1. B2 LuIr (Pm-3m): rVV10 Ir spin magnetic moment m$_s$ 0.00 Bohr magnetons